compound, space group, case, functional, remark, result
beryllium mercury lead arsenide (BeHgPb2As4), I-42m, at the lattice parameters of BeHgSn2As4, MGGAC, -, density of states within about 0.2 eV of the Fermi level 0.026 states/eV per atom
Al3 B1 P1 Sb3, R3m, -, r2SCAN+SOC, -, density of states within about 0.2 eV of the Fermi level 0.078 states/eV per atom
intermetallic ScNi4Pb, Cmmm, -, PBEsol, -, density of states within about 0.2 eV of the Fermi level 0.903 states/eV per atom; shear modulus (Hill average) 57.27 GPa; Young's modulus (Hill average) 152.0 GPa; Poisson's ratio (Hill average) 0.327; longitudinal speed of sound in a polycrystal 4.911 km/s; transverse speed of sound in a polycrystal 2.489 km/s
chromium nitride (Cr4N), Cmmm, -, LDA, -, density of states within about 0.2 eV of the Fermi level 1.117 states/eV per atom
1T-TiSe2, P-3m1, +2.4% uniaxial strain along [1-100], r²SCAN, -, density of states within about 0.2 eV of the Fermi level 0.223 states/eV per atom; mean Fermi velocity 2.970 10⁵ m/s
barium copper nickel germanide (Ba2CuNiGe6), Amm2, -, HSE06, -, density of states within about 0.2 eV of the Fermi level 0.278 states/eV per atom
zinc nickel silicide (Zn2NiSi), P63/mmc, -, r2SCAN+rVV10, -, density of states within about 0.2 eV of the Fermi level 0.268 states/eV per atom
intermetallic MoPt, Amm2, -, PBEsol, -, density of states within about 0.2 eV of the Fermi level 0.699 states/eV per atom
InGa2Sn, Fm-3m, -, AM05, doubtful, density of states within about 0.2 eV of the Fermi level 0.385 states/eV per atom
MgSnHg2S4, Cm, -, LDA, -, density of states within about 0.2 eV of the Fermi level 0.062 states/eV per atom
intermetallic TiPdNiSn, F-43m, -, M06-SX, -, density of states within about 0.2 eV of the Fermi level 0.304 states/eV per atom; mean Fermi velocity 6.619 10⁵ m/s
In2 O1 Si1, I-42d, -, r²SCAN, -, density of states within about 0.2 eV of the Fermi level 0.085 states/eV per atom
Pd5SnSe2, I4/mmm, -, r2SCAN+D3(BJ), -, density of states within about 0.2 eV of the Fermi level 0.404 states/eV per atom
GaAlNSb, Pmc21, -, TASK, -, density of states within about 0.2 eV of the Fermi level 0.143 states/eV per atom
SrAgCuGe2, I-4m2, -, optB88-vdW, -, density of states within about 0.2 eV of the Fermi level 0.326 states/eV per atom
intermetallic Ti3Au, P4/mmm, -, PBEsol, -, density of states within about 0.2 eV of the Fermi level 1.000 states/eV per atom; mean Fermi velocity 2.075 10⁵ m/s